Calculated properties

compound, case, functional, remark, transition level above valence band of 4H-SiC (+1/0) [eV], transition level above valence band of 4H-SiC (0/-1) [eV]
H interstitial near the SiO₂/4H-SiC(11̄00) interface, "5.6 Å into the 4H-SiC from interface 2, bonded to 1 C at charge +1, bonded to 4 Si at charge -1", TASK, one site in one model; a metastable level in HSE06; the same calculation in HSE06 missed its lab check, 2.20, 0.68